Calculated properties

[PET-OMAD-S+D3(BJ) (machine-learned potential)] monoclinic LaYSe₄ (C2/m) (remark: doubtful: the cell and its end members may not have kept one structure): mixing enthalpy with respect to C2/m LaSe₂ and C2/m YSe₂ = 12.05 meV per atom
[WC] monoclinic La₃YSe₈ (Cm) (remark: doubtful: it includes the strain energy of another functional's geometry): mixing enthalpy with respect to C2/m LaSe₂ and C2/m YSe₂ = 21.02 meV per atom
[DFT (PBEsol)] LaY3Se8 (Cm) (remark: doubtful: the cell and its end members may not have kept one structure): mixing enthalpy with respect to C2/m LaSe₂ and C2/m YSe₂ = 13.53 meV per atom